Computed values

Ba2Hf7S16 (R-3, #148) was studied in SevenNet-l3i5+D3(BJ) (machine-learned potential), where its elastic constant C44 equals 33.01 GPa, its Poisson's ratio (Voigt–Reuss–Hill average) equals 0.322, its longitudinal wave velocity of the polycrystalline aggregate equals 4.503 km/s, its transverse sound velocity v_t of the polycrystalline aggregate equals 2.305 km/s and its θ_D from the mean sound velocity equals 273.6 K. K2PtF4 (I4/mmm, #139) was studied in MACE-MPA-0 (machine-learned potential), where its elastic constant C44 equals 12.25 GPa, its Poisson's ratio (Voigt–Reuss–Hill average) equals 0.358, its longitudinal wave velocity of the polycrystalline aggregate equals 3.477 km/s, its transverse sound velocity v_t of the polycrystalline aggregate equals 1.634 km/s and its θ_D from the mean sound velocity equals 204.5 K.